Simulation summary

At the DFT (LDA) level, ScVBr₆ (P3̄1m) shows a magnetization M of 0.25 μB/atom.
According to DFT (LDA), La₂VMnS₆ (Fm3̄m) (remark: not the ground state) has a magnetization M of 0.52 μB/atom.
At the rSCAN level, a two-dimensional crystal of Ge₂MoCrTe₆ (uniaxial strain εyy = +2%, y in-plane and ⊥ shortest lattice vector) shows a magnetization M of 0.60 μB/atom.
According to DFT-PBE, Mn3Al (I4/mmm) (+1% biaxial strain in the (001) plane) has a magnetization M of 0.32 μB/atom.